DFT results

Task: estimate the DFT (r2SCAN) result for monoclinic TiZrHf₂N₂ in P2/m (2 + 2 superlattice).
Answer: electronic density of states near the Fermi level (within about 0.4 eV) 0.689 states/eV per atom

Task: estimate the DFT (r2SCAN) result for orthorhombic CuPdTi₂Hf₂ in Cmmm (1 + 1 superlattice).
Answer: electronic density of states near the Fermi level (within about 0.4 eV) 0.644 states/eV per atom

Task: estimate the DFT (r2SCAN) result for SrRhNiBi2 in P4/nmm.
Answer: electronic density of states near the Fermi level (within about 0.4 eV) 0.633 states/eV per atom

Q: What does DFT (r2SCAN) give for tetragonal Cd₅Cu in P4/mmm?
A: The electronic density of states near the Fermi level (within about 0.4 eV) is 0.344 states/eV per atom.

Q: What does MS0 give for Hf4RuRh3 in Amm2?
A: The electronic density of states near the Fermi level (within about 0.4 eV) is 0.413 states/eV per atom.

Q: What does MS1 give for orthorhombic TiHfAs in Cmm2 (2 + 2 superlattice)?
A: The electronic density of states near the Fermi level (within about 0.4 eV) is 0.639 states/eV per atom.

Q: What does WC give for trigonal Mo₂V in P3̄m1?
A: The electronic density of states near the Fermi level (within about 0.4 eV) is 0.628 states/eV per atom.

Task: estimate the DFT (r2SCAN) result for RuN2 in Pnnm.
Answer: electronic density of states near the Fermi level (within about 0.4 eV) 0.437 states/eV per atom

Q: What does rev-vdW-DF2 give for Pd2AlGa in P4/mmm (1 + 1 superlattice)?
A: The electronic density of states near the Fermi level (within about 0.4 eV) is 0.372 states/eV per atom, the Voigt–Reuss–Hill shear modulus is 30.64 GPa, the Hill-averaged Young's modulus is 85.77 GPa, the isotropic Poisson ratio (VRH) is 0.400, the polycrystalline longitudinal elastic wave velocity vl is 4.588 km s⁻¹ and the polycrystalline transverse sound velocity is 1.875 km s⁻¹.

Q: What does LDA (VWN) give for cubic RuKO₃ in Pm3̄m?
A: The electronic density of states near the Fermi level (within about 0.4 eV) is 0.746 states/eV per atom.

Task: estimate the OFR2 result for Zr4Ta2BiSb in P4/mmm (1 + 1 superlattice).
Answer: electronic density of states near the Fermi level (within about 0.4 eV) 0.663 states/eV per atom

Q: What does vdW-DF3-opt2 give for TaNi2 in I4/mmm?
A: The electronic density of states near the Fermi level (within about 0.4 eV) is 0.496 states/eV per atom.

Task: estimate the DFT (r2SCAN) result for orthorhombic V₄Ta₂TiZrGe₄ in Pmm2 (1 + 1 superlattice).
Answer: electronic density of states near the Fermi level (within about 0.4 eV) 0.463 states/eV per atom

Task: estimate the WC result for orthorhombic PtPdV in Pmmn (2 + 2 superlattice).
Answer: electronic density of states near the Fermi level (within about 0.4 eV) 0.786 states/eV per atom

Q: What does DFT (r2SCAN) give for BaBiN3 in Pm-3m?
A: The electronic density of states near the Fermi level (within about 0.4 eV) is 1.007 states/eV per atom.

Task: estimate the DFT-LDA result for tetragonal Ta₂S in P4/nmm.
Answer: electronic density of states near the Fermi level (within about 0.4 eV) 0.517 states/eV per atom

Q: What does DFT (PBEsol) give for orthorhombic BiLuYO₂ in Cmme (2 + 2 superlattice)?
A: The electronic density of states near the Fermi level (within about 0.4 eV) is 0.093 states/eV per atom.

Task: estimate the r2SCAN+rVV10 result for Zr2Mn2Co2SnPb in Pmn21 (2 + 2 superlattice).
Answer: electronic density of states near the Fermi level (within about 0.4 eV) 0.765 states/eV per atom, spin polarization ratio near the Fermi energy -68.52 % and largest local spin magnetic moment μ_spin 3.654 μ_B

Task: estimate the hybrid DFT (HSE06) result for Al2AsP in P-6m2 (1 + 1 superlattice).
Answer: electronic density of states near the Fermi level (within about 0.4 eV) 0.168 states/eV per atom and max. Γ phonon freq. (computed cell) 416.0 1/cm

Task: estimate the DFT-LDA result for trigonal Ni₃PtCo₂ in P3m1.
Answer: electronic density of states near the Fermi level (within about 0.4 eV) 1.323 states/eV per atom, spin polarization ratio near the Fermi energy -60.92 % and largest local spin magnetic moment μ_spin 1.735 μ_B

Q: What does rMS-RPBEl give for cubic FeVMnSi in F4̄3m (1 + 1 superlattice) (remark: not the ground state)?
A: The electronic density of states near the Fermi level (within about 0.4 eV) is 0.719 states/eV per atom, the spin polarization ratio near the Fermi energy is -25.04 % and the largest local spin magnetic moment μ_spin is 2.540 μ_B.

Task: estimate the WC result for MoIr3 in P63/mmc.
Answer: electronic density of states near the Fermi level (within about 0.4 eV) 0.651 states/eV per atom

Task: estimate the DFT (PBEsol) result for tetragonal ZnAuPd₂ in P4/mmm.
Answer: electronic density of states near the Fermi level (within about 0.4 eV) 0.571 states/eV per atom, Voigt–Reuss–Hill shear modulus 39.95 GPa, Hill-averaged Young's modulus 111.3 GPa, elastic stiffness c11 222.0 GPa, elastic stiffness c12 122.9 GPa and elastic stiffness c13 173.8 GPa

Task: estimate the SCAN result for hexagonal SnNi₆Sb in P6̄m2 (1 + 1 superlattice).
Answer: electronic density of states near the Fermi level (within about 0.4 eV) 0.763 states/eV per atom